Task: estimate the TASK result for a near-interface As_Si defect on a Si DB site (three N neighbors) in the SiO₂/Si₃N₄ stack (within non-crystalline Si₃N₄, 2.0 Å from interface no. 1) (remark: one site in one model; a metastable level in HSE06; the glass itself may hold the carrier; the same calculation in HSE06 missed its lab check).
Answer: thermodynamic transition level ε(0/-1) relative to the valence band maximum of amorphous Si₃N₄ 4.13 eV